Computed values

- MnCrP2 (space group P-6m2), 3 GPa: DFT-PBEsol DOS within ~0.4 eV of EF 0.655 states/eV per atom, largest atomic spin magnetic moment 1.074 Bohr magnetons
- cubic PZO: DFT-PBE (remark: doubtful) orientationally averaged effective hole mass (harmonic average) 1.643 m0
- Sr2TiTaO6 (space group P4/mmm): SevenNet-l3i5 (machine-learned potential) mean atomic volume 13.0 Å^3/atom
- LaHfNO2 (space group Pmma): DFT-r2SCAN conduction-band effective mass 0.56 m0
- Os3NiSb3As5 (space group Pm), -3% equibiaxial strain in (001): DFT-PBE (remark: doubtful) DOS within ~0.4 eV of EF 0.259 states/eV per atom
- chromium niobate (space group I-4m2), (110) in-plane biaxial strain of +1%, no out-of-plane cell relaxation: SevenNet-l3i5 (machine-learned potential) strain energy 2.372 meV per atom, average in-plane stress (tensile positive) 2.980 GPa
- ordered Zr0.5Ti0.5Si (space group Pm): DFT-PBE (remark: doubtful: it includes the strain energy of another functional's geometry) heat of formation -0.83 eV/atom
- MnPtNi2 (space group Pmmm), uniaxial [001] strain of -1%: PET-OMat-S (machine-learned potential) strain energy 0.826 meV per atom, uniaxial tensile stress (negative in compression) -2.107 GPa
- CdMgZn2Se4 (space group P-42m): PBE+D3(BJ) conduction-band effective mass 0.11 m0
- zinc-blende silicon carbide, -3% equibiaxial strain in (111): PBE+D3 orientationally averaged effective hole mass (harmonic average) 0.521 m0, strain energy 38.40 meV per atom, average in-plane stress (tensile positive) -19.91 GPa; vs observed: unstrained SiC (3C, F-43m): hole mass = 0.45 m_e
- VAsH (space group Immm), constrained to the VAsF lattice: DFT-PBEsol DOS within ~0.4 eV of EF 0.564 states/eV per atom, spin polarization near the Fermi level 4.01 %, largest atomic spin magnetic moment 1.367 Bohr magnetons
- NbBi (space group I4_1md), +1.6% equibiaxial strain in (001): LAK mean atomic volume 24.8 Å^3/atom
- SbB3N4 (space group P-6m2): r2SCAN+rVV10 (remark: doubtful: it includes the strain energy of another functional's geometry) heat of formation 1.06 eV/atom
- InAl3P2As2 (space group R3m), -1.5% equibiaxial strain in (0001): DFT-PBEsol lattice parameter along the a axis 3.955 Å, c 79.29 Å, D_calc 3.780 g/cm3, mean nearest-neighbor separation 2.405 Å, shortest As–neighbor distance in the first coordination shell 2.435 Å, largest As–ligand distance in the first coordination shell 2.619 Å
- AgAuReCl6 (space group R3): DFT (LDA) largest atomic spin magnetic moment 1.584 Bohr magnetons
- WO2Br2 (space group Pmma), +1% uniaxial strain along [100], other dimensions held: rev-vdW-DF2 (remark: doubtful) conduction-band effective mass 0.38 m0